Computed values

Calculations on gaseous Ni(dmamp)2 (name: bis(1-dimethylamino-2-methyl-2-propoxo)nickel) with ωB97M-V//ωB97X-D3(BJ) yield a ground-state spin multiplicity of 1. With rev-vdW-DF2, we obtain for Ta(NMe2)5 adsorbed on bare Cu(111) (molecularly adsorbed at 0.67 per nm²) (remark: the same calculation in r2SCAN+rVV10 missed its lab check) an adsorption energy (negative if bound) of -0.95 eV. Calculations on an O atom (bonded to 2 Ga and 2 Zn; to 1 In, 2 Ga and 1 Zn without the defect; 3.67 Å from the defect) at interstitial H (charge +1; as a hydroxyl; nearest metals In at 2.6 Å, Zn at 2.6 Å, In at 2.6 Å, Ga at 2.7 Å and Zn at 2.9 Å) in InGaZnO4 quenched into the amorphous state at 3 K ps⁻¹ with r2SCAN meta-GGA (remark: not checked against measurements; a learned potential made the glass; includes a lasting rearrangement of the glass; without the cell's charged background, about 0.2 eV higher per unit of positive charge; with the core hole its sign may differ) yield an initial-state O 1s binding-energy shift (relative to its element's mean in the defect-free film) of 0.14 eV and an initial-state O 1s binding-energy shift (relative to the same atom without the defect) of 0.13 eV. Calculations on the reaction CH3CCHC(CH3)O* + O* → CH3CCHC(CH2)O* + OH* on the Mo(110) surface with harmonic transition-state theory on RPBE//rev-vdW-DF2 yield a log10 of the forward rate constant in s⁻¹ (200 °C, per site at unit coverages) of -2.8, a log10 of the forward rate constant in s⁻¹ (300 °C, per site at unit coverages) of -0.1, a log10 of the forward rate constant in s⁻¹ (400 °C, per site at unit coverages) of 1.8 and a log10 of the backward rate constant in s⁻¹ (300 °C, per site at unit coverages) of 6.7. Calculations on Hf(NH2)I4* dissociation to Hf(NH)I4* + H* on the HfN(100) surface exposing both Hf and N with optB88-vdW//rev-vdW-DF2 (remark: this method puts whole depositions too far uphill; the program warned about an electronic state) yield a reaction energy (each species adsorbed separately) of -0.40 eV. With rev-vdW-DF2//r2SCAN+rVV10, we obtain for the reaction Hf(C2H5)3* + F* + Zn(C2H5)2(g) → Hf(C2H5)4* + ZnF(C2H5)(g) at a top Hf atom (originally bonded to 5 F and 1 O) on a-HfO2 surface, F surface density 6.7 nm⁻² (surface area of 1.19 nm² per cell) (remark: not checked against measurements; a state may be metastable; one patch of a glass that a learned potential made; the surface is metastable, as it has a lower form) a reaction energy of the ligand's uptake of 2.03 eV. Calculations on the aqueous Si–Ge oxidation reaction between H2O2 and the SiH(OH)2–GeH3 molecular cluster model of SiGe (1 M etchant, +3 explicit H2O, multi-step oxidation) with r2SCAN-D4/SMD//B3LYP-D4 (remark: this method missed its lab check; ωB97M-V's barriers for Ge and SiGe are far above those from measured etch rates) yield a Gibbs energy barrier at 25 °C (largest rise from the reactants or any minimum reached first) of 61.9 kJ/mol and a log10 of the Eyring rate per bond in s⁻¹ (25 °C, 1 mol/L of etchant) of 2.0. With r2SCAN meta-GGA, we obtain for an O atom (bonded to 2 Ga and 1 Zn; 3.22 Å from the defect) at an O vacancy (charge +2; the missing O was bonded to 3 Ga; nearest metals Ga at 1.7 Å, Ga at 1.9 Å, Zn at 3.1 Å, Zn at 3.3 Å and Ga at 3.4 Å) in amorphous In-Ga-Zn-O (In:Ga:Zn = 1:3:2) (remark: such values missed their lab check; a learned potential made the glass; includes a lasting rearrangement of the glass) a quadrupole coupling C_Q of ¹⁷O of 3.89 MHz and a field-gradient asymmetry η of 0.53.